Computed values

[DFT (r2SCAN)] monoclinic Sr3In4Al2 (space group C2/m): formation enthalpy = -0.5 eV per atom
[DFT (r2SCAN)] Ag2NbV2S6 (space group P-1): formation enthalpy = -0.9 eV per atom